According to HSE06 + spin-orbit coupling, electrons in BaMg2Pb2 (P4/nmm) has a S at carrier concentration 1e+18 cm⁻³ and T = 600 K of -38 μV K⁻¹, a S at carrier concentration 1e+19 cm⁻³ and T = 600 K of -37 μV K⁻¹, a S at carrier concentration 1e+20 cm⁻³ and T = 600 K of -33 μV K⁻¹ and a S at carrier concentration 1e+21 cm⁻³ and T = 600 K of -9 μV K⁻¹.
According to HSE06 + spin-orbit coupling, holes in CuP3O8 (#12) (remark: The holes are so heavy that they may hop rather than move in bands, which the calculation assumes) has a S at carrier concentration 1e+18 cm⁻³ and T = 600 K of 819 μV K⁻¹, a S at carrier concentration 1e+19 cm⁻³ and T = 600 K of 621 μV K⁻¹, a S at carrier concentration 1e+20 cm⁻³ and T = 600 K of 422 μV K⁻¹ and a S at carrier concentration 1e+21 cm⁻³ and T = 600 K of 219 μV K⁻¹.
According to r²SCAN + spin-orbit coupling, electron carriers in CaCN2 (#166) has a S at carrier concentration 1e+18 cm⁻³ and T = 600 K of -524 μV K⁻¹, a S at carrier concentration 1e+19 cm⁻³ and T = 600 K of -328 μV K⁻¹, a S at carrier concentration 1e+20 cm⁻³ and T = 600 K of -149 μV K⁻¹ and a S at carrier concentration 1e+21 cm⁻³ and T = 600 K of -80 μV K⁻¹.
According to HSE06 + spin-orbit coupling, electrons in Zn2PN3 (Cmc21) has a S at carrier concentration 1e+18 cm⁻³ and T = 600 K of -446 μV K⁻¹, a S at carrier concentration 1e+19 cm⁻³ and T = 600 K of -253 μV K⁻¹ and a S at carrier concentration 1e+20 cm⁻³ and T = 600 K of -93 μV K⁻¹.